Simulation summary

Calculations on BaAl$_2$ZrO$_6$ (barium aluminum zirconium oxide) (space group P4/mmm) with DFT-PBEsol yield a calculated electronic band gap of 1.70 eV.

With HSE03, we obtain for WSn2 (space group P6222) a calculated electronic band gap of 0.34 eV.

With DFT-PBE, we obtain for 2H-LiNbS$_2$ (under 2 GPa) a lowest optical-branch frequency at the BZ center (negative for an imaginary mode) of 61.67 cm-1, an average high-frequency dielectric constant of 12.09 and a static refractive index n(0) averaged over directions of 3.477.

Calculations on TiSnS$_4$ (titanium tin sulfide) (space group Cm) ((100)-plane biaxial strain: -3%, cell clamped out of plane) with PBE+D3(BJ) yield a density of states within about 0.4 eV of the Fermi energy of 0.187 states/eV per atom, a strain energy per atom of 19.90 meV atom⁻¹ and an average in-plane stress (tensile positive) of -5.222 GPa.